Computed values

harmonic transition-state theory on r²SCAN+rVV10//rev-vdW-DF2 run on the reaction SiH3Cl* → SiH2Cl* + H* on Si-terminated CoSi2(111) precovered with 1.3 iPr-amd per nm², 1.49 nm² cell, iPr-amd: N,N'-diisopropylacetamidinate (remark: the same calculation in rev-vdW-DF2 missed its lab check on clean surfaces' barriers; DFT didn't follow the whole path) finished: log10 k_fwd (s⁻¹) at 200 °C = 8.7, log10 k_fwd (s⁻¹) at 300 °C = 9.2, log10 k_fwd (s⁻¹) at 400 °C = 9.6, log10 of the reverse reaction rate per site in s⁻¹ at unit coverages and 300 °C = -1.5
ωB97M-V/SMD//B3LYP-D4 run on the intermediate in the aqueous cleavage of the Si-O bond of Si(OH)2F-OSiH3 (a cluster model of SiO2) by F⁻, 6 further explicit waters, etchant at 1 mol/L, associative path; at this point: adduct finished: Wiberg bond order (WBO) of the silicon–oxygen bond to the leaving group = 0.67, IAO partial charge of the central Si = 1.93 e, IAO charge on the leaving O = -1.03 e
LAK on r²SCAN geometries run on amorphous In-Zn oxide (In:Zn = 2:1), O atom (bonded to 4 In at 2.14 to 2.27 Å), defect-free, quenched sample 5 (remark: such values missed their lab check; a learned potential made the glass) finished: ¹⁷O C_Q = 1.42 MHz
harmonic transition-state theory on RPBE//rev-vdW-DF2 run on the reaction Ru(CH2CHCHCH2)(PhEt)* → Ru(cyclo[C(CH2CH2)CHCHCHCHCH])(CH2CHCHCH2)* + H* on Ru(10-15) precovered with 5.9 O per nm², 1.69 nm² cell, PhEt: ethylbenzene (remark: the layer rearranges into a higher form than its reference, and a lower one may exist; the search may have missed a lower arrangement of the layer; may be too fast, as any rise to the separated fragments isn't counted) finished: log10 k_fwd (s⁻¹) at 200 °C = 0.7, log10 k_fwd (s⁻¹) at 300 °C = 2.6, log10 k_fwd (s⁻¹) at 400 °C = 3.9, log10 of the reactive sticking probability at 300 °C, assuming no blocking by the layer = -15.0